## CsLiSeO4 in F-43m, #216
TM results
remark: doubtful
hole conductivity effective mass (directional harmonic mean): 2.885 m0